Calculated properties

trigonal intermetallic Ag2Sn3 (P-3m1), fixed Ag2In3 cell by DFT-HSE06 → lowest zone-center optical phonon frequency (negative if imaginary) 39.64 1/cm
CsRb3Ca4As2Sb2 (I4mm) by SevenNet-0+D3(BJ) (machine-learned potential) → polycrystalline shear wave velocity 1.454 km/s, Debye temperature (elastic) 145.3 K